Computed values

A Ta atom (bonded to 2 O at 1.91 to 2.06 Å and 4 N at 2.07 to 2.36 Å; 0.7 Å outside the electrode's outer plane) in a stack of amorphous HfO2 between TaN(001) electrodes with 4.8 more O per nm² was studied in PBEsol ΔSCF on r2SCAN geometries (remark: atoms' shifts narrowly missed their lab check; one small model of the interface; the stack has a lower, rebuilt form), where its Ta 4f core-level shift relative to the free TaF5 molecule (solid BE from EF, molecular BE from E_vac) equals -10.21 eV, its Ta 4f CLS vs. mean BE inside the electrode equals 1.18 eV, its tantalum 4f binding energy shift excluding final-state screening, measured from the average line inside the electrode equals 1.02 eV and its screening part of the Ta 4f XPS chemical shift, measured from the mean peak position inside the electrode equals 0.16 eV.